vdW-DF-C09 predicts that hexagonal ScMn₅ in P6/mmm (same cell size and shape as ScCo₅) has an electronic DOS in a window of about ±0.2 eV centered on the Fermi energy of 1.645 states/eV per atom and a largest atomic spin magnetic moment of 0.001 Bohr magnetons. PBEsol gives Nb2AlC MAX phase in P63/mmc (+3.6% shear strain between [1-100] and [11-20]) an electronic DOS in a window of about ±0.2 eV centered on the Fermi energy of 0.397 states/eV per atom, an elastic strain energy of 6.542 meV per atom and a shear stress τ of 4.005 GPa. r²SCAN gives Ca2PdAu3In2 in P3m1 (+1% biaxial strain in the (0001) plane) an electronic DOS in a window of about ±0.2 eV centered on the Fermi energy of 0.453 states/eV per atom, an elastic strain energy of 2.054 meV per atom and a half-trace of the in-plane stress tensor (compression negative) of 1.442 GPa. HSE06 gives monoclinic SnSeS in P2/m an electronic DOS in a window of about ±0.2 eV centered on the Fermi energy of 0.056 states/eV per atom. LDA gives monoclinic Zr₄Te₅S in C2/m (under biaxial strain of +1.5% in the (010) plane) (remark: doubtful) an electronic DOS in a window of about ±0.2 eV centered on the Fermi energy of 0.361 states/eV per atom. PBEsol predicts that tetragonal LaRuGe₃ in I4mm (same cell size and shape as LaFeGe₃) has an electronic DOS in a window of about ±0.2 eV centered on the Fermi energy of 0.356 states/eV per atom. OFR2 gives orthorhombic InGaAs₂ in Pmm2 an electronic DOS in a window of about ±0.2 eV centered on the Fermi energy of 0.370 states/eV per atom. rev-vdW-DF2 gives Nb4MoIr3 in I4/mmm an electronic DOS in a window of about ±0.2 eV centered on the Fermi energy of 1.052 states/eV per atom. WC gives orthorhombic Pt₅Cd in Cmmm an electronic DOS in a window of about ±0.2 eV centered on the Fermi energy of 0.965 states/eV per atom. r²SCAN gives Ti2Ge in I4/mcm an electronic DOS in a window of about ±0.2 eV centered on the Fermi energy of 0.463 states/eV per atom. MN12-L gives WAl8 in I4/mmm (-1% biaxial strain in the (001) plane) an electronic DOS in a window of about ±0.2 eV centered on the Fermi energy of 0.479 states/eV per atom. SCAN gives CdIn8 in I4/mmm (at 2 GPa) an electronic DOS in a window of about ±0.2 eV centered on the Fermi energy of 0.386 states/eV per atom.